According to LAK on r²SCAN geometries, an In atom (bonded to 5 O at 2.07 to 2.27 Å) in reduced-density amorphous InGaZnO₄ (ρ = 5.53 g cm⁻³) (defect-free quenched configuration #8) (remark: such values missed their lab check, which had only other elements; a learned potential made the glass) has a ¹¹⁵In NQCC (C_Q) of 166 MHz.